Within ωB97X-D3(BJ), gaseous Sr(allyl)2⁺ (doublet, cation of: bis(allyl)strontium) is found to have a shortest Sr–C bond length (central atom to ligand) of 2.576 Å, a center-to-ligand d_max(Sr–C) of 2.993 Å and an allyl-Sr-allyl angle of 107 degrees.
Within ωB97X-D3(BJ), gaseous Ir(allyl)(CO)3⁻ (doublet, rearranged, anion of: (allyl)tricarbonyliridium) is found to have a shortest Ir–C distance of 1.877 Å.
a free-standing slab model of the anatase (I41/amd) TiO₂ (110) surface containing 8 cation layers (no adsorbates) was studied in one-shot HSE06 on r2SCAN+rVV10 orbitals and geometries (remark: not checked against measurements), where its surface energy σ (mean of both faces) equals 1.20 J m-2.
An N atom (bonded to 3 C, and to W of the surface; one of 2 alike) of intact adsorbed 1,3-dimethylimidazol-2-ylidene on bare W(110) surface (adsorbed at a surface density of 0.88 × 10¹⁴ per cm²) was studied in r2SCAN on r2SCAN+rVV10 geometries, where its ground-state q_Bader(N) equals -1.23 e, its q_Bader(N) with the core hole (hole charge included) equals -1.21 e and its Bader electrons gained by the adsorbate upon core-hole creation (overestimates the charge transfer) equals 0.75.